Al$_{5}$P$_{3}$AsSb (R3m, rhombohedral) | MACE-MPA-0 (machine-learned potential) | softest optical mode frequency at q = 0 (negative if unstable): 50.81 cm^-1
MgRu$_{2}$Al$_{3}$ intermetallic (P4/mmm, tetragonal) | HSE06 hybrid DFT | softest optical mode frequency at q = 0 (negative if unstable): 116.7 cm^-1
wurtzite BeO (P63mc), -1% uniaxial strain along [1-100] | GGA-PBEsol | softest optical mode frequency at q = 0 (negative if unstable): 321.3 cm^-1 | average high-frequency dielectric constant: 3.129 | long-wavelength index of refraction (isotropic average): 1.769 [measured: unstrained BeO (P63mc): refractive index 1.718 (powder, fired at 1700 C); unstrained BeO (alpha, P63mc): electronic permittivity 3 (300 K, approximate)]
bismuthinite (Bi$_{2}$S$_{3}$) (Pnma, orthorhombic), [010], [100] shear strain component = +3.6% | HSE06+D3 | softest optical mode frequency at q = 0 (negative if unstable): 15.30 cm^-1
YNi$_{2}$Si$_{2}$ (yttrium nickel silicide) (I4/mmm, tetragonal) | HSE06 hybrid DFT | softest optical mode frequency at q = 0 (negative if unstable): 136.1 cm^-1
ScTiRe$_{4}$ intermetallic (F$\bar{4}$3m, cubic) | GGA-PBEsol | softest optical mode frequency at q = 0 (negative if unstable): 118.8 cm^-1
Sr2ZrTiO6 (C2/m), +1.6% biaxial strain in the (001) plane, other dimensions held | r2SCAN+D3(BJ)-ATM | softest optical mode frequency at q = 0 (negative if unstable): 41.02 cm^-1 | average high-frequency dielectric constant: 4.852 | long-wavelength index of refraction (isotropic average): 2.203
MnPb$_{4}$ intermetallic (Im$\bar{3}$m, cubic) | DFT-LDA | softest optical mode frequency at q = 0 (negative if unstable): -33.91 cm^-1
Ge$_{4}$Si$_{3}$C (P3m1, trigonal) | GFN1-xTB (tight binding) | softest optical mode frequency at q = 0 (negative if unstable): 47.72 cm^-1
At2I (C2) | r2SCAN+D3(BJ) | softest optical mode frequency at q = 0 (negative if unstable): 14.99 cm^-1
MgNb2Ti (P4/mmm), on the lattice of MgZr2Ti | GGA-PBEsol | softest optical mode frequency at q = 0 (negative if unstable): 58.38 cm^-1
K$_{2}$PdClBr$_{3}$ (Amm2, orthorhombic) | GGA-PBEsol | softest optical mode frequency at q = 0 (negative if unstable): 46.50 cm^-1
ordered ZnS$_{0.2}$Te$_{0.8}$ (R3m, rhombohedral), [11$\bar{2}$0], [0001] shear strain component = +3.38% | r2SCAN meta-GGA | softest optical mode frequency at q = 0 (negative if unstable): 30.87 cm^-1
CrB-type NbB (Cmcm, orthorhombic), +4.5% (010) biaxial strain, out-of-plane dimension fixed | PET-OMat-S (machine-learned potential) | softest optical mode frequency at q = 0 (negative if unstable): 176.3 cm^-1
MgHg$_{2}$S$_{3}$ (magnesium mercury sulfide) (Cc, monoclinic), uniaxially strained by +3.6% along [010], zero transverse strain | HSE06 hybrid DFT | softest optical mode frequency at q = 0 (negative if unstable): 29.14 cm^-1
Si5C (P3m1), at 6 GPa | r2SCAN meta-GGA | softest optical mode frequency at q = 0 (negative if unstable): 101.4 cm^-1